DFT results

compound & space group & system & method & remark & result & measured \\
\hline
strontium niobium oxide (SrNbO3) & R-3c & neutral Vac_{Nb} defect, 40-atom host supercell & optB88-vdW & doubtful & average DOS within approximately ±0.4 eV of the Fermi level 0.143 states/eV per atom & - \\
sodium silver lead selenide (NaAgPbSe2) & P2/c & - & BEEF-vdW & - & hole conductivity effective mass (directional harmonic mean) 0.630 mₑ & - \\
La-Rh-Au-Ga compound La2Rh3AuGa4 & P-4m2 & neutral H_{i} defect, 30-atom host supercell & HSEsol & - & average DOS within approximately ±0.4 eV of the Fermi level 0.552 states/eV per atom & - \\
MoSTe & P3m1 & P_{S} defect (site 1 of 3), 1 out of 12 & rVV10 & - & ΔE_sub 1.2 eV & - \\
Sn2GeSSe5 & P3m1 & Si_{Sn} defect (site 1 of 2), 1 out of 8 & HSE06+D3(BJ) & - & calculated widest band gap in the vicinity of the Fermi level 0.628 eV; calculated ε(lowest unoccupied) − ε(highest occupied) 0.628 eV & - \\
γ-Ag3SI & - & - & GGA-PBEsol & - & calculated widest band gap in the vicinity of the Fermi level 0.545 eV; calculated ε(lowest unoccupied) − ε(highest occupied) 0.545 eV & Ag3SI (β, Pm-3m): optical gap = 1.11 eV (298 K, annealed, photoacoustic spectroscopy) \\
manganese aluminum silicide (Mn2AlSi) & P4/mmm & - & r2SCAN+rVV10 & - & ΔHf -0.2 eV atom⁻¹ & - \\
Ag5Cu2 & I4/mmm & - & PET-MAD-S 1.6 (machine-learned potential) & - & bulk modulus 95 GPa & - \\
CdHgZnS3 & P21 & - & r²SCAN & - & electron effective mass m* 0.13 mₑ & - \\
Pb3Sn2SeTe4 & Imm2 & (100) surface, 4.5 Å film & r2SCAN+rVV10 & - & surface energy 0.3 J m⁻² & - \\
Ag-Al compound Ag8Al & I4/mmm & - & HSE & - & calculated VBM–CBM gap 0.0 eV & - \\
hafnium gallium nitride (Hf5Ga2N3) & R-3m & neutral Hf_{i} defect, 40-atom host supercell & GAM & - & average DOS within approximately ±0.4 eV of the Fermi level 0.366 states/eV per atom & - \\